Q: What does LDA give for the (010) facet of CdZnO₂ in Pmn2₁, #31 (film 18.3 angstroms in thickness) (remark: doubtful: it includes the strain energy of another functional's geometry)?
A: The surface energy γ is 2.35 J/m2.

Task: estimate the PBEsol result for rutile TiO₂ in P4₂/mnm, #136.
Answer: theoretical smallest valence-to-conduction band gap at the same k-point 1.863 eV
Experiment gives it a smallest direct gap of 3.2 eV (rutile).